DFT results

Crystal & Case & Method & Remark & O 1s BE (vs. E_vac of the adsorbate-free surface, one-point calibration to experiment) [eV] & Oxygen 1s core-electron binding energy shift (ΔCEBE) from the same level in the substrate [eV] \\
\hline
amorphous SiO2 with 4.1 OH per nm² & surface O atom (bonded to Si, and to Si of the adsorbate; 0.4 Å below the adsorbate-free surface's top heavy atom; one of 2 alike) beside the adsorbed product of the step O-H* + O-SiPh(OMe)2* → (O)2SiPh(OMe)* + MeOH (earlier: SiPh(OMe)3 binds at O-H and loses OMe as MeOH), coverage 0.69 per nm² & PBEsol ΔSCF on r2SCAN+rVV10 geometries & its lab check passed, but had no case like this; one small patch, and a learned potential made the glass; the surface is metastable, as it has a lower form; the product may have lower forms & 538.11 & -0.05 \\
hydroxylated m-HfO2(-111) with terminal and bridging OH coverages of 2.3 and 2.3 nm⁻² & surface O atom (bonded to 2 H and Hf; donating an H bond to O; 0.4 Å above the adsorbate-free surface's top heavy atom) beside reacted acetic acid (split into C2H3O2 (on Hf) and H (on O)), coverage 0.76 per nm² & PBEsol ΔSCF on r2SCAN+rVV10 geometries & its lab check passed, but had no case like this; other products may be lower & 538.37 & 3.02 \\